Computed values

We ran r²SCAN + Boltzmann transport with a constant relaxation time on Sr2Pd3P3 (Immm) (r2SCAN structure, axes a < b < c) (remark: this method missed its lab check on Hall coefficients for a constant mean free path; a component's sign depends on the scattering that is assumed; so anisotropic that a polycrystal's value can lie far from the mean) and found that its weak-field ordinary Hall coefficient at 295 K with the magnetic field along the a axis is -2.68 ×10⁻¹⁰ m³/C, its 295 K ordinary Hall coeff. (low field, B along b, − for electrons, + for holes) is 5.80 ×10⁻¹⁰ m³/C, its ordinary weak-field Hall coefficient at 295 K with the field along the c axis (negative for electron-like carriers) is 0.795 ×10⁻¹⁰ m³/C and its orientationally averaged weak-field ordinary Hall coefficient at 295 K is 1.30 ×10⁻¹⁰ m³/C. We ran HSE06 + Boltzmann transport with a constant relaxation time on Li8Pb3 (R-3m) (r2SCAN structure) (remark: the same calculation in r2SCAN missed its lab check on Hall coefficients for a constant mean free path; so anisotropic that a polycrystal's value can lie far from the mean) and found that its weak-field ordinary Hall coefficient at 295 K with the magnetic field along the a axis is -0.785 ×10⁻¹⁰ m³/C, its ordinary weak-field Hall coefficient at 295 K with the field along the c axis (negative for electron-like carriers) is 3.04 ×10⁻¹⁰ m³/C and its orientationally averaged weak-field ordinary Hall coefficient at 295 K is 0.492 ×10⁻¹⁰ m³/C. When Zr2PdSb3 (P-4m2) (r2SCAN structure) is calculated with LAK + Boltzmann transport with a constant mean free path (remark: the same calculation in r2SCAN missed its lab check; a component's sign depends on the scattering that is assumed; so anisotropic that a polycrystal's value can lie far from the mean), the weak-field ordinary Hall coefficient at 295 K with the magnetic field along the a axis is 4.52 ×10⁻¹⁰ m³/C, the ordinary weak-field Hall coefficient at 295 K with the field along the c axis (negative for electron-like carriers) is 0.979 ×10⁻¹⁰ m³/C and the orientationally averaged weak-field ordinary Hall coefficient at 295 K is 3.34 ×10⁻¹⁰ m³/C. We ran r²SCAN + Boltzmann transport with a constant mean free path on La2Zn17 (R-3m) (r2SCAN structure) (remark: this method missed its lab check; the bands' parts of the mean Hall coefficient nearly cancel, so unequal scattering could change even its sign) and found that its weak-field ordinary Hall coefficient at 295 K with the magnetic field along the a axis is 2.48 ×10⁻¹⁰ m³/C, its ordinary weak-field Hall coefficient at 295 K with the field along the c axis (negative for electron-like carriers) is 4.04 ×10⁻¹⁰ m³/C and its orientationally averaged weak-field ordinary Hall coefficient at 295 K is 3.00 ×10⁻¹⁰ m³/C. When Heusler ScCu2In (Fm-3m) is calculated with RPBE + Boltzmann transport with electron-phonon scattering (remark: the same calculation in r2SCAN missed its lab check on Hall coefficients for a constant mean free path; may not be converged), the ordinary Hall coefficient R_0 in the weak-field limit at 295 K (negative for electron-like carriers) is 0.221 ×10⁻¹⁰ m³/C and the phonon-limited Hall mobility μ_H at 295 K is 1.4 cm2/V·s. When ZrAs (zirconium monoarsenide) (Fm-3m) (r2SCAN structure) is calculated with HSE06 + Boltzmann transport with a constant mean free path (remark: the same calculation in r2SCAN missed its lab check; the lattice has imaginary phonons at 295 K in one or more functionals), the ordinary Hall coefficient R_0 in the weak-field limit at 295 K (negative for electron-like carriers) is -1.81 ×10⁻¹⁰ m³/C. We ran r²SCAN + Boltzmann transport with electron-phonon scattering on Ni2AuSn4 (R-3m) (remark: this method missed its lab check on Hall coefficients for a constant mean free path; so anisotropic that a polycrystal's value can lie far from the mean; may not be converged) and found that its weak-field ordinary Hall coefficient at 295 K with the magnetic field along the a axis is 0.260 ×10⁻¹⁰ m³/C, its ordinary weak-field Hall coefficient at 295 K with the field along the c axis (negative for electron-like carriers) is 0.663 ×10⁻¹⁰ m³/C, its orientationally averaged weak-field ordinary Hall coefficient at 295 K is 0.394 ×10⁻¹⁰ m³/C and its Hall mobility μ_H limited by electron-phonon scattering (T = 295 K, from orientationally averaged quantities) is 4.0 cm2/V·s. We ran r²SCAN + SOC + Boltzmann transport with a constant relaxation time on Lu2NiSn6 (Cmmm) (r2SCAN structure, axes a < c < b) (remark: the same calculation in r2SCAN missed its lab check on Hall coefficients for a constant mean free path; a component's sign depends on the scattering that is assumed; so anisotropic that a polycrystal's value can lie far from the mean) and found that its weak-field ordinary Hall coefficient at 295 K with the magnetic field along the a axis is 2.33 ×10⁻¹⁰ m³/C, its 295 K ordinary Hall coeff. (low field, B along b, − for electrons, + for holes) is -0.071 ×10⁻¹⁰ m³/C, its ordinary weak-field Hall coefficient at 295 K with the field along the c axis (negative for electron-like carriers) is 1.20 ×10⁻¹⁰ m³/C and its orientationally averaged weak-field ordinary Hall coefficient at 295 K is 1.15 ×10⁻¹⁰ m³/C. We ran r²SCAN + Boltzmann transport with a constant relaxation time on BaNi2Al9 (P6/mmm) (r2SCAN structure) (remark: this method missed its lab check on Hall coefficients for a constant mean free path; a component's sign depends on the scattering that is assumed) and found that its weak-field ordinary Hall coefficient at 295 K with the magnetic field along the a axis is 5.34 ×10⁻¹⁰ m³/C, its ordinary weak-field Hall coefficient at 295 K with the field along the c axis (negative for electron-like carriers) is 3.80 ×10⁻¹⁰ m³/C and its orientationally averaged weak-field ordinary Hall coefficient at 295 K is 4.82 ×10⁻¹⁰ m³/C. We ran r²SCAN + Boltzmann transport with a constant relaxation time on AuCu3-type ScIn3 (r2SCAN structure) (remark: this method missed its lab check on Hall coefficients for a constant mean free path) and found that its ordinary Hall coefficient R_0 in the weak-field limit at 295 K (negative for electron-like carriers) is -4.00 ×10⁻¹⁰ m³/C. When C15 LuRh2 (Fd-3m) (r2SCAN structure) is calculated with PBEsol + Boltzmann transport with a constant relaxation time (remark: the same calculation in r2SCAN missed its lab check on Hall coefficients for a constant mean free path), the ordinary Hall coefficient R_0 in the weak-field limit at 295 K (negative for electron-like carriers) is 0.827 ×10⁻¹⁰ m³/C. We ran HSE06 + Boltzmann transport with a constant relaxation time on Ti2P (P-62m) (r2SCAN structure) (remark: the same calculation in r2SCAN missed its lab check on Hall coefficients for a constant mean free path) and found that its weak-field ordinary Hall coefficient at 295 K with the magnetic field along the a axis is -7.33 ×10⁻¹⁰ m³/C, its ordinary weak-field Hall coefficient at 295 K with the field along the c axis (negative for electron-like carriers) is -1.51 ×10⁻¹⁰ m³/C and its orientationally averaged weak-field ordinary Hall coefficient at 295 K is -5.39 ×10⁻¹⁰ m³/C. We ran r²SCAN + SOC + Boltzmann transport with a constant mean free path on LaPtIn (P-62m) (r2SCAN structure) (remark: the same calculation in r2SCAN missed its lab check) and found that its weak-field ordinary Hall coefficient at 295 K with the magnetic field along the a axis is 2.03 ×10⁻¹⁰ m³/C, its ordinary weak-field Hall coefficient at 295 K with the field along the c axis (negative for electron-like carriers) is 6.73 ×10⁻¹⁰ m³/C and its orientationally averaged weak-field ordinary Hall coefficient at 295 K is 3.59 ×10⁻¹⁰ m³/C. We ran LAK + Boltzmann transport with a constant mean free path on orthorhombic copper(II) telluride (r2SCAN structure, axes a < b < c) (remark: the same calculation in r2SCAN missed its lab check; without dispersion, so weakly bound layers or chains may lie too far apart; the lattice has imaginary phonons at 295 K in one or more functionals; so anisotropic that a polycrystal's value can lie far from the mean; numerically unsure, as it hardly conducts in one direction) and found that its weak-field ordinary Hall coefficient at 295 K with the magnetic field along the a axis is -1.07 ×10⁻¹⁰ m³/C, its 295 K ordinary Hall coeff. (low field, B along b, − for electrons, + for holes) is -2.48 ×10⁻¹⁰ m³/C, its ordinary weak-field Hall coefficient at 295 K with the field along the c axis (negative for electron-like carriers) is 1.03 ×10⁻¹⁰ m³/C and its orientationally averaged weak-field ordinary Hall coefficient at 295 K is -0.837 ×10⁻¹⁰ m³/C. When CaAg2Ge2 (I4/mmm) (r2SCAN structure) is calculated with r²SCAN + Boltzmann transport with a constant relaxation time (remark: this method missed its lab check on Hall coefficients for a constant mean free path; the mean Hall coefficient's sign depends on the scattering that is assumed), the weak-field ordinary Hall coefficient at 295 K with the magnetic field along the a axis is -1.29 ×10⁻¹⁰ m³/C, the ordinary weak-field Hall coefficient at 295 K with the field along the c axis (negative for electron-like carriers) is -0.485 ×10⁻¹⁰ m³/C and the orientationally averaged weak-field ordinary Hall coefficient at 295 K is -1.02 ×10⁻¹⁰ m³/C. We ran r²SCAN + SOC + Boltzmann transport with a constant relaxation time on InTaS2 (P-6m2) (r2SCAN structure) (remark: the same calculation in r2SCAN missed its lab check on Hall coefficients for a constant mean free path; a component's sign depends on the scattering that is assumed; so anisotropic that a polycrystal's value can lie far from the mean) and found that its weak-field ordinary Hall coefficient at 295 K with the magnetic field along the a axis is 3.49 ×10⁻¹⁰ m³/C, its ordinary weak-field Hall coefficient at 295 K with the field along the c axis (negative for electron-like carriers) is -0.255 ×10⁻¹⁰ m³/C and its orientationally averaged weak-field ordinary Hall coefficient at 295 K is 2.24 ×10⁻¹⁰ m³/C. When LuRe2 (P6_3/mmc) (r2SCAN structure) is calculated with PBEsol + Boltzmann transport with a constant relaxation time (remark: the same calculation in r2SCAN missed its lab check on Hall coefficients for a constant mean free path; the mean Hall coefficient's sign depends on the scattering that is assumed), the weak-field ordinary Hall coefficient at 295 K with the magnetic field along the a axis is 0.318 ×10⁻¹⁰ m³/C, the ordinary weak-field Hall coefficient at 295 K with the field along the c axis (negative for electron-like carriers) is 6.32 ×10⁻¹⁰ m³/C and the orientationally averaged weak-field ordinary Hall coefficient at 295 K is 2.32 ×10⁻¹⁰ m³/C. When MoP2 (molybdenum diphosphide) (Cmc2_1) (r2SCAN structure, axes a < c < b) is calculated with PBEsol + Boltzmann transport with a constant mean free path (remark: the same calculation in r2SCAN missed its lab check; a component's sign depends on the scattering that is assumed; so anisotropic that a polycrystal's value can lie far from the mean), the weak-field ordinary Hall coefficient at 295 K with the magnetic field along the a axis is -12.9 ×10⁻¹⁰ m³/C, the 295 K ordinary Hall coeff. (low field, B along b, − for electrons, + for holes) is 6.32 ×10⁻¹⁰ m³/C, the ordinary weak-field Hall coefficient at 295 K with the field along the c axis (negative for electron-like carriers) is -19.6 ×10⁻¹⁰ m³/C and the orientationally averaged weak-field ordinary Hall coefficient at 295 K is -8.73 ×10⁻¹⁰ m³/C. When HfNi4As2 (P4_2/mnm) (r2SCAN structure) is calculated with LAK + Boltzmann transport with a constant mean free path (remark: the same calculation in r2SCAN missed its lab check), the weak-field ordinary Hall coefficient at 295 K with the magnetic field along the a axis is 0.768 ×10⁻¹⁰ m³/C, the ordinary weak-field Hall coefficient at 295 K with the field along the c axis (negative for electron-like carriers) is 0.229 ×10⁻¹⁰ m³/C and the orientationally averaged weak-field ordinary Hall coefficient at 295 K is 0.588 ×10⁻¹⁰ m³/C. When AuCu3-type MgPd3 (r2SCAN structure) is calculated with LAK + Boltzmann transport with a constant relaxation time (remark: the same calculation in r2SCAN missed its lab check on Hall coefficients for a constant mean free path), the ordinary Hall coefficient R_0 in the weak-field limit at 295 K (negative for electron-like carriers) is -1.70 ×10⁻¹⁰ m³/C. We ran r²SCAN + Boltzmann transport with a constant relaxation time on La4Al5Br2 (Cmmm) (r2SCAN structure, axes c < a < b) (remark: this method missed its lab check on Hall coefficients for a constant mean free path; so anisotropic that a polycrystal's value can lie far from the mean) and found that its weak-field ordinary Hall coefficient at 295 K with the magnetic field along the a axis is -14.0 ×10⁻¹⁰ m³/C, its 295 K ordinary Hall coeff. (low field, B along b, − for electrons, + for holes) is -14.2 ×10⁻¹⁰ m³/C, its ordinary weak-field Hall coefficient at 295 K with the field along the c axis (negative for electron-like carriers) is -7.80 ×10⁻¹⁰ m³/C and its orientationally averaged weak-field ordinary Hall coefficient at 295 K is -12.0 ×10⁻¹⁰ m³/C. When Hf3Si2 (P4/mbm) (r2SCAN structure) is calculated with HSE06 + Boltzmann transport with a constant mean free path (remark: the same calculation in r2SCAN missed its lab check; a component's sign depends on the scattering that is assumed), the weak-field ordinary Hall coefficient at 295 K with the magnetic field along the a axis is -0.223 ×10⁻¹⁰ m³/C, the ordinary weak-field Hall coefficient at 295 K with the field along the c axis (negative for electron-like carriers) is 2.02 ×10⁻¹⁰ m³/C and the orientationally averaged weak-field ordinary Hall coefficient at 295 K is 0.523 ×10⁻¹⁰ m³/C. We ran PBEsol + Boltzmann transport with a constant relaxation time on Sr2Pt2In (C2/c) (r2SCAN structure, axes b < c < a) (remark: the same calculation in r2SCAN missed its lab check on Hall coefficients for a constant mean free path; a component's sign depends on the scattering that is assumed) and found that its orientationally averaged weak-field ordinary Hall coefficient at 295 K is -7.81 ×10⁻¹⁰ m³/C. When Heusler MgNi2In (Fm-3m) (r2SCAN structure) is calculated with r²SCAN + Boltzmann transport with a constant mean free path (remark: this method missed its lab check; the mean Hall coefficient's sign depends on the scattering that is assumed; the bands' parts of the mean Hall coefficient nearly cancel, so unequal scattering could change even its sign), the ordinary Hall coefficient R_0 in the weak-field limit at 295 K (negative for electron-like carriers) is 0.092 ×10⁻¹⁰ m³/C.